Simulation summary

Compound  System  Method  Remark  +2/+1 transition energy with respect to the valence-band top of monoclinic ZrO$_2$ [eV]
O vacancy near the monoclinic-ZrO$_2$(001)/amorphous-SiO$_2$ interface  distance into monoclinic ZrO$_2$ from interface 2: 0.5 Å, neighbours 1 Si, 2 Zr  TASK  one site in one model; a metastable level in HSE06; a nearby site is lower; a lower state of another sort isn't counted; the same calculation in HSE06 missed its lab check  4.33